First-principles data

(0001) LaF₃, ligand transfer F* + SiCl4 → Cl* + SiFCl3, which hands Cl to a top La atom (originally bonded to 9 F), 1.33 nm^2 surface supercell by transition-state theory on rev-vdW-DF2//r²SCAN+rVV10 (remark: r2SCAN+rVV10 missed its lab check on barriers; other bonds change too) -> log10 of the gas-surface reaction rate per open site in s⁻¹ at 1 Torr and 150 °C, gas phase as the initial state 0.8, log10 of the gas-surface reaction rate per open site in s⁻¹ at 1 Torr and 250 °C, gas phase as the initial state 0.9, log10 of the gas-surface reaction rate per open site in s⁻¹ at 1 Torr and 350 °C, gas phase as the initial state 1.0, log10 of the first-order rate constant in s⁻¹ for reaction of the adsorbed reactant at 150 °C 8.4, log10 of the first-order rate constant in s⁻¹ for reaction of the adsorbed reactant at 250 °C 9.3, log10 of the first-order rate constant in s⁻¹ for reaction of the adsorbed reactant at 350 °C 9.9
gaseous SnCp2⁻, doublet, rearranged, anion of: bis(cyclopentadienyl)tin by ωB97X-D3(BJ) -> Hirshfeld partial charge on tin 0.12 e, Hirshfeld Nα − Nβ for the Sn atom 0.79
acac ligand detachment from Rh(acac)3* to give Rh(acac)2* + acac* on Rh(111) with O preadsorbed at 5.1 × 10¹⁴ atoms/cm², 1.57 nm² cell, acac: acetylacetonate by optB88-vdW//rev-vdW-DF2 (remark: the same calculation in rev-vdW-DF2 missed its lab check on clean surfaces' barriers; DFT didn't follow the whole path; the clean surface's value is doubtful) -> ΔETS relative to the clean surface (gas-phase reference for both) 1.07 eV
Si-O bond breaking by H2O in the water-solvated Si(OSiH₃)₃-OSiH₃ cluster model of SiO₂, in neat water with 3 additional explicit waters, associative route by ωB97M-V/SMD//B3LYP-D4 (remark: this method missed its lab check) -> electronic energy change on forming the reactant complex from the isolated reactants -26.3 kJ mol⁻¹, electronic energy of TS1 (Si–O bond formation) relative to the isolated reactants -4.6 kJ mol⁻¹, electronic energy of adduct IM1 with respect to the separated reactants -10.0 kJ mol⁻¹, Eel(TS2, H transfer) − Eel(separated reactants) 19.2 kJ mol⁻¹, electronic energy of the second intermediate (adduct) relative to the isolated reactants 12.9 kJ mol⁻¹, TS3 electronic energy referenced to the free reactants (Si-O bond-breaking and H-transfer step) 15.3 kJ mol⁻¹
Si(001)-(2×1) with all other surface sites capped by H, reaction Ge2H6(g) → GeH3* + GeH3* (dissociative adsorption) at the two atoms of one dimer (bare Ge and bare Ge), periodic surface cell, 2.36 nm² by r²SCAN+rVV10 -> Ge-Ge distance at the transition state (a bond that the reaction forms, shorter of two) 2.75 Å, Ge-Ge distance at the transition state (a bond that the reaction forms, longer of two) 3.40 Å, TS bond length of the Ge–Ge bond that is cleaved 2.68 angstrom, νi(TS), lower bound 91 1/cm
OH-terminated β-Ga₂O₃(010) with 5.8 terminal and 5.8 bridging hydroxyls per nm², surface O atom (bonded to H and Ga, and to Hf of the adsorbate; 0.3 Å below the adsorbate-free surface's top heavy atom; one of 2 alike) beside the adsorbed product of the step O-H* + HfCl4 → O-HfCl3* + HCl, coverage = 0.73/nm2 by PBEsol ΔSCF on r²SCAN+rVV10 geometries (remark: its lab check passed, but had no case like this; the product may have lower forms) -> EB(O 1s) (adsorbate-free surface E_vac = 0, calibrated to one experimental line) 537.49 eV, XPS chemical shift of O 1s from the substrate component 1.72 eV
gas-phase reaction GeMe3(OiPr) → GeHMe3 + Me2CO by r²SCAN-D4//PBE0-D3(BJ) (remark: not checked against measurements) -> Δ‡H at 298 K (one step) 231.5 kJ mol⁻¹
a-InGaZnO₄ (cooling rate 270 K/ps), Ga atom (neighbours O at 1.81, 1.82, 1.84 and 1.93 Å; nearest metal Ga at 2.90 Å; 2.45 Å from the defect) at interstitial H (charge +1; as a hydroxyl; nearest metals Ga at 2.5 Å, Zn at 2.5 Å, Ga at 2.7 Å, Ga at 3.4 Å and In at 3.4 Å) by LAK on r²SCAN geometries (remark: such values missed their lab check; a learned potential made the glass) -> ⁷¹Ga quadrupolar coupling constant C_Q 25.5 MHz, asymmetry ηQ of the quadrupole coupling tensor 0.56
amorphous SiO2 with 4.1 OH per nm², (cyclopentadienyl)tris(dimethylamido)hafnium adsorbed on a full inhibitor layer of methanesulfonic acid (bound by MeSO3H + OH* → CH3SO3* + H2O; 3.4 per nm²), less one molecule per cell,, 1.45 nm² cell by r²SCAN+rVV10 (remark: one patch of a glass that a learned potential made; the slab has a lower form) -> minimum H(molecule)–O(inhibitor) distance 2.45 angstrom, height of the precursor's Hf relative to the undisturbed layer's topmost non-H atom 1.6 angstrom, adsorbate net charge from Bader analysis 0.03 e
gas-phase dissociation In(OEt)⁻ → In⁻ + OEt by ωB97M-V//ωB97X-D3(BJ) (remark: not checked against measurements; an atom's spin-orbit lowering may be too small; a structure keeps a stray imaginary mode) -> fragmentation energy at 0 K 3.23 eV
hydroxylated monoclinic HfO2(-111), with 2.3 terminal OH and 2.3 bridging OH per nm², C atom (bonded to 3 H and C; one of 3 alike) of intact adsorbed NEt3, coverage 0.76 per nm² by r²SCAN ΔSCF on r²SCAN+rVV10 geometries (remark: its lab check passed, but had no case like this) -> EB(C 1s) (adsorbate-free surface E_vac = 0, calibrated to one experimental line) 290.29 eV
Al3Ti (space group I4/mmm), (211) surface, outer planes as cut: Al/Al/Al/Ti at depths of 0.0/0.4/0.8/1.3 Å, axes: 3.8 × 3.8 × 8.6 Å by RPBE//rev-vdW-DF2 (remark: not checked against measurements) -> work function Φ 4.2 eV
C (carbon) (space group Fd3̄m), migration of the Au interstitial, path: the lowest for long-range travel, charge +1 by r2SCAN (remark: this method missed its lab check) -> minimum eigenvalue of ΔPij = Pij(saddle) − ⟨Pij(ground state)⟩, averaged over orientations, P being the elastic dipole tensor (positive for expansion) -29.3 eV, middle eigenvalue of ΔP = P_saddle − ⟨P_ground state⟩, with ⟨ ⟩ the average over orientations (positive for lattice expansion) 11.3 eV, ΔP_max, largest principal elastic dipole of the transition state after subtracting the orientation-averaged ground-state dipole (positive for dilatation of the crystal) 23.8 eV
zirconium cobalt boride (ZrCo₃B₂) (space group P6/mmm), r2SCAN-relaxed structure by LAK + Boltzmann transport with a constant mean free path (remark: not checked against measurements; the lattice has imaginary phonons at 295 K in one or more functionals) -> transverse orbital magnetoresistance ratio averaged over three axes for field times mean free path of 100 T nm 1.9 %, transverse orbital magnetoresistance ratio averaged over three axes for field times mean free path of 1000 T nm 43 %, three-axis-averaged longitudinal orbital magnetoresistance at Bλ = 100 T·nm 1.1 %, three-axis-averaged longitudinal orbital magnetoresistance at Bλ = 1000 T·nm 20 %
Pca2₁ ZrO₂, lattice-matched to the polar phase's (001) plane under +3% biaxial strain, in its own preferred orientation by energy by RPA@r²SCAN on r²SCAN+rVV10 geometries (remark: not checked against measurements) -> energy referenced to the polar Pca21 film -25.2 meV per formula unit
F⁻-promoted aqueous Si-Si hydrolysis in Si(SiH₃)(OH)₂-SiH₃ (Si cluster model), microsolvated by 3 extra waters, 1 mol/L etchant, associative route by ωB97M-V/SMD//B3LYP-D4 (remark: this method missed its lab check) -> electronic energy of the post-reaction complex with respect to the separated reactants -160.7 kJ mol⁻¹
Si adatom on Si-terminated W5Si3-type W5Si3(100), bulk-terminated, minimum-surface-energy termination by RPBE (remark: the same calculation in r2SCAN missed its lab check on pure metals' adatoms; a lower path may exist; may include the magnetism of the slab's underside; uses lower magnetic states in which it wasn't relaxed) -> hopping barrier across [001] 1.00 eV, diffusion activation energy normal to [001], including the defect formation energy, for the stoichiometric crystal at 300 °C 1.61 eV
the gas-phase ion-pair formation e⁻ + W(CO)4(NH3) → W(CO)3(NH3)⁻ + CO⁺ + e⁻ by ωB97M-V//ωB97X-D3(BJ) (remark: not checked against measurements) -> thermochemical threshold Eth(0 K) 15.08 eV
amorphous In-Zn-O with In:Zn = 1:3, Zn atom (bonded to 5 O; 3.70 Å from the defect) at an O vacancy holding one H (charge -1; as H on metal; the missing O was bonded to 1 In and 3 Zn; nearest metals Zn at 1.5 Å, Zn at 1.7 Å, Zn at 1.8 Å, Zn at 2.6 Å and Zn at 2.9 Å) by LAK on r²SCAN geometries (remark: such values missed their lab check; a learned potential made the glass; metals trap two of the electrons, and in HSE06 such forms are almost never as stable as charge +1) -> ⁶⁷Zn quadrupolar coupling constant C_Q 18.4 MHz
aqueous [PtCl4(OH)2]²⁻, octahedral, singlet by B3LYP-D4/C-PCM with no outer waters -> min. bond length (Pt-Cl) 2.372 angstrom, length of the longest platinum–chlorine bond 2.383 angstrom, bond length R(Pt–OH) 2.019 angstrom
polar orthorhombic HfO₂ (space group 29) with a cation-site Ti fraction of 6.25%, lattice-matched to the polar phase's (111) plane under +2% biaxial strain, own minimum-energy orientation, cation disorder from a single Hf₃₀Ti₂O₆₄ SQS by LDA (remark: not checked against measurements) -> shortest pseudocubic lattice parameter 4.996 angstrom, intermediate pseudo-cubic cell parameter 5.010 angstrom, longest pseudocubic lattice constant 5.224 angstrom
rock-salt titanium carbide, O interstitial, at the energy minimum of the migration path by PBEsol (remark: not checked against measurements) -> lowest principal value of the force dipole tensor (positive when it dilates the crystal) 5.9 eV, intermediate eigenvalue of the elastic dipole tensor (positive for lattice expansion) 5.9 eV, maximum eigenvalue of the elastic dipole tensor Pij (positive = expansive) 24.8 eV
molybdenite (molybdenum disulfide) (space group P6₃/mmc), substitutional Si impurity at the Mo site, using elemental reference phases for the atomic chemical potentials by HSE06 (remark: a hybrid suits this metal reservoir poorly; not checked against measurements) -> formation energy (EF = Eg/2) 3.90 eV, stable charge state q at midgap EF -1 e, formation energy at the VBM for charge state 0 4.33 eV, formation energy at the VBM for charge state -1 4.62 eV, formation energy at the VBM for charge state -2 5.41 eV
vanadium carbide (V₈C₇) (space group P4₃32) by rev-vdW-DF2 -> maximum phonon frequency without LO-TO splitting 797 1/cm, zero-point energy 0.084 eV per atom, phonon entropy at 298 K per mole of formula units 197.8 J/(mol K)